Simulation summary

reaction Si3H8* → SiH3SiH2SiH2* + H* on Si-terminated IrSi(011) (axes b < a < c) precovered with 2.5 CH2CHCH2 per nm², simulation cell of 1.57 nm² in the surface plane | rev-vdW-DF2 (remark: the saddle has no imaginary mode on a rigid slab; the layer rearranges into a higher form than its reference, and a lower one may exist; the saddle is mainly another motion than the bond's breaking) | length of the breaking Si-H bond in the transition state 1.55 Å | net atomic Bader charges summed over the adsorbate in the transition state -0.01 e | ZPE(TS) − ZPE(reactant state) -0.07 eV
the reaction SiH3Cl* → SiH2Cl* + H* on Si-terminated C54-TiSi2(111) precovered with 8.8 Br per nm², 1.36 nm² cell | rev-vdW-DF2 (remark: the layer has a lower arrangement that the search missed; the barrier may be too high, as the path starts above the reactants' lowest state; the surface itself rearranges; counts from the reactant's rearranged layer; the top may be too high, as its layer is in a higher form than the reactant's; the search may have missed a lower arrangement of the layer; may include a further rebuilding of the surface; the layer is metastable) | length of the breaking Si-H bond in the transition state 1.75 Å | modulus of the imaginary harmonic frequency of the transition structure on a rigid slab 379 cm-1 | net atomic Bader charges summed over the adsorbate in the transition state -0.12 e | ZPE(TS) − ZPE(reactant state) -0.09 eV